Computed values

We ran DFT-PBEsol on the neutral Ag vacancy (V_Ag) (site 1 of 4) in Ag₃Cu in #123 (32-atom cell, Cu-rich growth conditions) and found that its defect formation energy is 1.32 eV.
We ran DFT (LDA) on a neutral vanadium antisite on the Mg site in MgIn₂VO₆ in #146 (40-atom host supercell, chemical potentials taken from the elemental phases) (remark: doubtful: it includes the strain energy of another functional's geometry) and found that its defect formation energy is 1.55 eV.